DFT results

rock-salt ZrC (space group Fm-3m, #225)
functional: SCAN
calculated band gap: 0.00 eV

C3BrN (space group P21/m, #11), at 4 GPa
functional: DD-r²SCANH
calculated band gap: 4.98 eV

Ti2FeIr2CuGa2 (space group P-4m2), -1.5% biaxial strain in the (001) plane, other dimensions held
functional: BEEF-vdW
density of states within about 0.2 eV of the Fermi level: 0.474 states/eV per atom
spin polarisation near the Fermi level: 20.72 %
largest spin moment on one atom: 1.403 μB

PdAu (space group R-3m, #166), -3% (11-20) biaxial strain
functional: PET-OMAD-S (machine-learned potential)
energy relative to the unstrained cell: 18.93 meV/atom
mean in-plane stress, positive in tension: -6.372 GPa